DFT results

| Formula | System | Theory | Remark | Oxygen-17 quadrupolar coupling C_Q [MHz] | Asymmetry ηQ of the quadrupole coupling tensor |
|---|---|---|---|---|---|
| amorphous InGaZnO4 (cooled at 3 K/ps) | O atom (bonded to 1 Ga and 3 Zn; 3.31 Å from the defect) at an O vacancy holding one H (charge -1; as H on metal; the missing O was bonded to 2 Ga and 1 Zn; nearest metals Zn at 1.4 Å, Ga at 1.4 Å, Ga at 2.0 Å, Zn at 3.4 Å and Zn at 3.7 Å) | DFT-r2SCAN | such values missed their lab check; a learned potential made the glass; it may ionize in a larger cell; metals trap two of the electrons, and in HSE06 such forms are almost never as stable as charge +1 | -2.78 | 0.52 |